Crystal  Symmetry  Case  Functional  Remark  Result
monoclinic HfO2  P21/c  Al on Hf's site next to Y on Hf's site, charge -2, atom: O with 1 Al at 1.86 Å, 1 Hf at 2.07 Å and 1 Y at 2.24 Å, 1.9 Å from the defect  HSE06 ΔSCF on r2SCAN geometries  such values missed their lab check  O 1s core-level shift relative to the same site in the perfect crystal -1.00 eV; O 1s core-level shift with respect to the site-averaged pristine bulk value -1.26 eV
amorphous HfO₂/amorphous InGa₃Zn₂O₈ heterostructure  -  O atom (bonded to 3 Ga at 1.93 to 2.04 Å; 3.7 Å from the defect's centre; 4.0 Å into the amorphous InGa3Zn2O8 from the other interface) at an O vacancy with added 2 H (charge +4; 6.2 Å into the amorphous InGa3Zn2O8 from the interface) in a stack  HSE06 ΔSCF  atoms' shifts narrowly missed their lab check; one small model of the interface; includes a wider rearrangement of the stack; atoms move off their sites; the passivant doesn't stay bonded at the defect  O 1s BE shift (reference: mean peak position inside the amorphous InGa₃Zn₂O₈, defect absent) 0.32 eV
HfO2 on Si(001)  -  O atom (bonded to 1 Si at 1.64 Å and 1 Hf at 2.02 Å with an angle of 140°; 4.0 Å from the defect's centre; 0.8 Å into the amorphous HfO2 from the interface) at a Si dangling bond (backed by three Si) with N in place of the Si (charge 0; 1.2 Å into the Si from the interface) in a stack  r2SCAN ΔSCF on HSE06 geometries  atoms' shifts narrowly missed their lab check; one small model of the interface  O 1s chemical shift relative to the same atom in the absence of the defect -0.46 eV
amorphous mixed oxide of indium, gallium and zinc in the atomic proportions 3:1:2  -  O atom (neighbours Zn at 1.95 Å (which has 4 O), In at 2.13 Å (5 O), In at 2.16 Å (5 O), In at 2.17 Å (6 O); 2.59 Å from the defect) at an O vacancy (charge 0; the missing O was bonded to 4 In; nearest metals In at 2.0 Å, In at 2.1 Å, In at 2.2 Å, In at 2.6 Å and Ga at 3.5 Å)  r2SCAN ΔSCF  not checked against measurements; a learned potential made the glass; includes a lasting rearrangement of the glass  O 1s XPS binding energy shift vs. the mean over O atoms in the defect-free film 0.07 eV